[r²SCAN ΔSCF on r²SCAN+rVV10 geometries] β-Si3N4(0001) (6.0 NH2/nm², 6.0 NH/nm²), surface N atom (bonded to H and Si, and to Ti of the adsorbate; accepting an H bond from N; 0.1 Å above the adsorbate-free surface's top heavy atom) beside intact adsorbed TiI4, surface concentration Γ = 0.67 nm⁻² (remark: its lab check passed, but had no case like this; a bond of the surface opens): N 1s binding energy (referenced to the vacuum level of the adsorbate-free surface, calibrated to one measured line) = 400.85 eV, N 1s binding energy shift relative to the substrate peak = 0.43 eV, initial-state contribution to the N 1s core-level shift relative to the substrate peak = 0.76 eV, final-state term of ΔE_B(N 1s) relative to the substrate peak = -0.33 eV
[r²SCAN ΔSCF on r²SCAN+rVV10 geometries] amorphous Al2O3 bearing 7.2 OH groups per square nanometer, N atom (bonded to 2 C and Mo) of intact adsorbed Mo(NMe2)4, surface concentration Γ = 0.90 nm⁻² (remark: its lab check passed, but had no case like this; one small patch, and a learned potential made the glass; the surface is metastable, as it has a lower form; at best metastable, as a reacted form is lower): N 1s binding energy (referenced to the vacuum level of the adsorbate-free surface, calibrated to one measured line) = 403.96 eV
[PBEsol ΔSCF on r²SCAN+rVV10 geometries] α-cristobalite SiO2(101) with 4.9 single silanols per nm², N atom (in C6H18HfMgN3O; bonded to 2 C and Hf; one of 2 alike) of the adsorbed product of the step Mg-O-H* + Hf(NMe2)4 → Mg-O-Hf(NMe2)3* + HNMe2 (earlier: MgCp2 binds at O-H and loses Cp as CpH, then H2O replaces the grafted group's Cp with OH, releasing CpH), coverage 0.61 per nm² (remark: its lab check passed, but had no case like this; the product may have lower forms): N 1s binding energy (referenced to the vacuum level of the adsorbate-free surface, calibrated to one measured line) = 403.66 eV
[r²SCAN ΔSCF on r²SCAN+rVV10 geometries] Si-terminated bare CoSi2(111) surface (outermost trilayer Si-Co-Si), N atom (bonded to 3 H, and to Si of the surface) of intact adsorbed NH3, surface concentration Γ = 0.91 nm⁻² (remark: its lab check passed, but had no case like this): N 1s binding energy (referenced to the Fermi level, calibrated to one measured line) = 401.28 eV
[r²SCAN ΔSCF on r²SCAN+rVV10 geometries] clean m-HfO2(001), N atom (bonded to 2 H and C, and to Hf of the surface; donating an H bond to O) of intact adsorbed aniline, surface concentration Γ = 0.95 nm⁻² (remark: its lab check passed, but had no case like this; the surface is metastable, as it has a lower form): N 1s binding energy (referenced to the vacuum level of the adsorbate-free surface, calibrated to one measured line) = 405.77 eV
[PBEsol ΔSCF on r²SCAN+rVV10 geometries] clean (0001) surface of ruthenium, N atom (bonded to 2 C and Hf) of intact adsorbed Hf(NEtMe)4, surface concentration Γ = 0.63 nm⁻² (remark: its lab check passed, but had no case like this; the hole is probably overscreened in this small cell; a charge-transfer final state, so the main line may lie higher): N 1s binding energy (referenced to the Fermi level, calibrated to one measured line) = 398.01 eV
[HSE06 ΔSCF on r²SCAN+rVV10 geometries] gaseous N,N'-diisopropylformamidine (HiPr-fmd), N atom (bonded to 2 C), free molecule: N 1s CEBE (vs. vacuum, calibrated to one measured line) = 403.09 eV, N 1s BE shift from N with 3 bonded H neighbors in NH3 vapor = -2.43 eV
[PBEsol ΔSCF on r²SCAN+rVV10 geometries] (2×1)-reconstructed Si(100) surface with one Si–NH2 and one Si–H per dimer, all Si–NH2 on the same side of the row, surface N atom (bonded to 2 H and Si, and to Hf of the adsorbate; 0.1 Å above the adsorbate-free surface's top heavy atom) beside the adsorbed product of the step N-H* + HfCl4 → N-HfCl3* + HCl, surface concentration Γ = 0.85 nm⁻² (remark: its lab check passed, but had no case like this; the product may have lower forms): N 1s binding energy (referenced to the vacuum level of the adsorbate-free surface, calibrated to one measured line) = 403.40 eV
[r²SCAN ΔSCF on r²SCAN+rVV10 geometries] (111)-oriented TiN with one NH on every N site of the next growth layer, surface N atom (bonded to 3 Ti, and to Hf of the adsorbate; level with the adsorbate-free surface's top heavy atom) beside the adsorbed product of the step N-H* + Hf(NMe2)4 → N-Hf(NMe2)3* + HNMe2, surface concentration Γ = 1.08 nm⁻² (remark: its lab check passed, but had no case like this; an idealized termination; the product may have lower forms): N 1s binding energy (referenced to the Fermi level, calibrated to one measured line) = 395.88 eV, N 1s binding energy shift relative to the substrate peak = -1.34 eV, initial-state contribution to the N 1s core-level shift relative to the substrate peak = -1.34 eV, final-state term of ΔE_B(N 1s) relative to the substrate peak = 0.00 eV
[HSE06 ΔSCF on r²SCAN+rVV10 geometries] GaN(0001), with three Cl for every four top Ga atoms (remark: its lab check passed, but had no case like this; the slab has an unscreened polarization field): nitrogen 1s ionisation energy (interior line, approx. 6 Å below the surface, relative to vacuum, calibrated against a single measured line) = 403.64 eV
[r²SCAN ΔSCF on r²SCAN+rVV10 geometries] bare, unpassivated (001) surface of the C54 polymorph of TiSi2, N atom (bonded to H and 2 Si) of intact adsorbed SiMe3(NHSiMe3), surface concentration Γ = 0.64 nm⁻² (remark: its lab check passed, but had no case like this; the thin slab distorts; the surface is metastable, as it has a lower form; a bond of the surface opens; the hole is probably overscreened in this small cell): N 1s binding energy (referenced to the Fermi level, calibrated to one measured line) = 398.80 eV
[r²SCAN ΔSCF on r²SCAN+rVV10 geometries] Ir(111)-(2×2)-O (θ = 1/4, fcc sites), N atom (bonded to H, N and C; donating an H bond to O) of intact adsorbed benzotriazole, surface concentration Γ = 0.98 nm⁻² (remark: its lab check passed, but had no case like this): N 1s binding energy (referenced to the Fermi level, calibrated to one measured line) = 400.42 eV